First-principles data

Calculations on IrSbTe (Pmn21) with r2SCAN yield a highest zone-centre vibration of the computed cell of 222.8 cm⁻¹. Calculations on N4 Nb3 Ta1 (Cm) with PBEsol yield a highest zone-centre vibration of the computed cell of 610.4 cm⁻¹. With r2SCAN+D3(BJ), we obtain for As2 Fe1 O1 (Pmc21) (-2.4% axial strain in the [100] direction) a highest zone-centre vibration of the computed cell of 571.6 cm⁻¹, a largest spin moment on one atom of 3.163 μB, an energy relative to the unstrained cell of 4.323 meV/atom and a uniaxial stress, positive in tension of -3.054 GPa. Calculations on At2 Zn1 (C2/c) with rVV10 (remark: doubtful: it relaxed to a cell whose proportions differ from the given one's by over 8%) yield a highest zone-centre vibration of the computed cell of 172.8 cm⁻¹. Calculations on As1 Ga4 P3 (Amm2) with r2SCAN yield a highest zone-centre vibration of the computed cell of 390.8 cm⁻¹ and an energy of mixing from GaAs and GaP in the P42/mnm structure of 5.784 meV/atom. With HSE06, we obtain for Ag4 Au4 S1 Se3 (Cm) a highest zone-centre vibration of the computed cell of 312.3 cm⁻¹. With r2SCAN+rVV10, we obtain for Cd2 Cl1 I5 Mn1 (Cm) a highest zone-centre vibration of the computed cell of 198.8 cm⁻¹, a largest spin moment on one atom of 4.523 μB and an energy of mixing from Cd2MnI6 and Cd2MnCl6 in the P-31m structure of 11.69 meV/atom. Calculations on O2 Sn1 Zn1 (I4mm) with r2SCAN yield a highest zone-centre vibration of the computed cell of 632.9 cm⁻¹. With r2SCAN, we obtain for scheelite-type BaMoO4 (I41/a) a highest zone-centre vibration of the computed cell of 907.6 cm⁻¹. Calculations on BaSr2NiO4 (C2/c) with HSE06 yield a highest zone-centre vibration of the computed cell of 625.4 cm⁻¹, a largest spin moment on one atom of 1.510 μB and an energy of mixing from Ba3NiO4 and Sr3NiO4 in the R-3c structure of 18.06 meV/atom. With PBEsol, we obtain for Ba1 O2 (C2/m) a highest zone-centre vibration of the computed cell of 916.4 cm⁻¹. Calculations on CuHg2GaSe2S2 (P1) with r2SCAN yield a highest zone-centre vibration of the computed cell of 328.3 cm⁻¹ and an energy of mixing from CuHg2GaSe4 and CuHg2GaS4 in the I-4 structure of 2.417 meV/atom. With HSE06, we obtain for Cd1 Ga1 P1 Se1 (R3m) a highest zone-centre vibration of the computed cell of 347.2 cm⁻¹. With Stillinger-Weber (force field), we obtain for Cd1 Hg3 Te4 (Amm2) a highest zone-centre vibration of the computed cell of 211.8 cm⁻¹ and an energy of mixing from CdTe and HgTe in the P42/mnm structure of -0.343 meV/atom. Calculations on LaAu2ZnCd (F222) with MACE-MPA-0 (machine-learned potential) yield a highest zone-centre vibration of the computed cell of 152.4 cm⁻¹ and an energy of mixing from LaAu2Zn2 and LaAu2Cd2 in the I4/mmm structure of 19.49 meV/atom. Calculations on Ca3 Ga1 O1 (Pm-3m) with MACE-MPA-0 (machine-learned potential) yield a highest zone-centre vibration of the computed cell of 309.9 cm⁻¹. Calculations on chalcopyrite LiInTe2 with HSE06 yield a highest zone-centre vibration of the computed cell of 315.3 cm⁻¹. Calculations on S3 Se1 Sn4 (Pmmm) with WC yield a highest zone-centre vibration of the computed cell of 211.8 cm⁻¹. With PET-MAD-S 1.6 (machine-learned potential), we obtain for Ca3 Ge1 O1 (Imma) a highest zone-centre vibration of the computed cell of 390.2 cm⁻¹. With r2SCAN, we obtain for CaZnMg2O4 (Pmm2) a highest zone-centre vibration of the computed cell of 579.4 cm⁻¹ and an energy of mixing from CaMgO2 and ZnMgO2 in the Pmmn structure of 32.69 meV/atom. With PET-OMat-S (machine-learned potential), we obtain for Ga1 Ge1 Ta4 (I422) a highest zone-centre vibration of the computed cell of 294.0 cm⁻¹. With r2SCAN, we obtain for Ge1 Li2 Pb1 S1 Se1 Te2 (Cm) a highest zone-centre vibration of the computed cell of 359.5 cm⁻¹ and an energy of mixing from Li2PbGeS3Se and Li2PbGeTe3Se in the Cm structure of 12.27 meV/atom. Calculations on Hg3 Mg1 Te4 (P-43m) with LDA yield a highest zone-centre vibration of the computed cell of 249.5 cm⁻¹ and an energy of mixing from HgTe and MgTe in the F-43m structure of 12.40 meV/atom. With r2SCAN, we obtain for F4 Rb2 Ta1 (Fmmm) (remark: doubtful: the cells may differ in a second way, such as a distortion that only some of them made, so their differences needn't come from the stated change) a highest zone-centre vibration of the computed cell of 448.2 cm⁻¹.